According to r2SCAN+rVV10//rev-vdW-DF2, the reaction MoH2(Cp)* → MoH(Cp)* + H* on Mo(111) (remark: this method puts whole depositions too far uphill) has a reaction energy (each species adsorbed separately) of -0.14 eV.
At the r2SCAN+rVV10 level, a single Cu adatom at an W-substituted B-type step of Cu(111), with every second edge atom replaced by W (remark: this method missed its lab check on barriers; the adatom is partly embedded, or the surface buckles under it; the added element's arrangement is assumed) shows a hopping barrier along the step's foot of 0.636 eV.
According to DFT-LDA, the RP-type layered perovskite Sr2ZrO4 (sp. gr. P42/ncm, zero external stress, indexed on the ideal Ruddlesden-Popper cell, b ≥ a) (remark: the same calculation in r2SCAN+rVV10 missed its lab check) has a soft-mode frequency along a of 142 cm-1, a soft-mode frequency along b of 142 cm-1, a soft-mode frequency along c of 176 cm-1, a soft-mode share of the ionic permittivity along a of 0.24, a soft-mode share of the ionic permittivity along b of 0.24 and a soft-mode share of the ionic permittivity along c of 0.32.
According to r2SCAN + T-matrix and Boltzmann transport, a nickel interstitial defect (Ni_i) in zinc-blende Ge0.5Si0.5 (ordered structure, neutral charge state, defect concentration 1×10²⁰ cm⁻³) (remark: this method missed its lab check; the real, disordered material conducts heat much less well; rough, as an atom is too loosely held to be harmonic) has a lattice thermal conductivity at 200 K of 76.8 W/(m K), a lattice thermal conductivity at 400 K of 44.0 W/(m K) and a lattice thermal conductivity at 600 K of 32.8 W/(m K).
At the transition-state theory on ωB97M-V//r2SCAN+rVV10 level, the reaction [C5H7O2]* + HfCl4 → Cl* + [C5H7O2]HfCl3 at a full inhibitor layer of acetylacetone (enol) (bound by Hacac + NH2* → C5H7O2* + NH3; 3.4 per nm²), less one molecule per cell, on non-crystalline Si3N4 with 4.3 surface NH2 and 4.3 surface NH per square nanometer (at a gas pressure of 10 Pa, in a 1.16 nm² simulation cell) (remark: not checked against measurements; an unconfirmed saddle; its edge-sharing tetrahedra may be unusually reactive; one patch of a glass that a learned potential made; the separated products may be too high; the slab has a lower form; with estimated vibrations) shows a log10 of the net rate per site in s⁻¹, ignoring competing reactions (150 °C) of -10.8, a log10 of the net rate per site in s⁻¹, ignoring competing reactions (250 °C) of -6.4 and a log10 of the net rate per site in s⁻¹, ignoring competing reactions (350 °C) of -5.2.
According to transition-state theory on r2SCAN+rVV10, the reaction Si-Si + H2O → Si-OH + H-Si of one molecule with one Si-Si bond in hydrogenated amorphous Si network (H12Si108) in which 10% of the atoms are H (at one 2.45 Å bond picked for a low transition state, with the attacked Si bonded to 1 H and 3 Si, and the leaving Si to 4 Si at angles of 109°, 119° and 122° to the bond) (remark: not checked against measurements; a learned potential made the glass; some cells of the glass have a lower form; no tunnelling or back reaction) has a log10 of the rate per bond in s⁻¹ (in equilibrium with the gas at 1 bar, 400 °C) of 0.4 and a log10 of the rate per bond in s⁻¹ (in equilibrium with the gas at 1 bar, 900 °C) of 2.5.
According to PBEsol + Landauer transport, S substituting for Si at the (112)[1-10] symmetric tilt grain boundary in C11b MoSi2 (4.89 solute atoms per nm²) (remark: the same calculation in r2SCAN missed its lab check on pure metals' clean boundaries; may not be converged; sensitive to the cell, as the crystal has few channels) has a specific resistance added to the clean boundary's of -3.8 fΩ m², a specific resistance of 9.87 fΩ m², a mean electron reflection probability of 58.8 % and a Landauer conductance per area of 0.05955 ×10¹⁵ S/m².
At the r2SCAN with semicore states level, an O atom (bonded to 4 In at 2.05 to 2.44 Å) in amorphous In-Zn oxide (In:Zn = 2:1) (defect-free, quenched sample 2) (remark: such values missed their lab check; a learned potential made the glass) shows a quadrupole coupling C_Q of ¹⁷O of 1.45 MHz.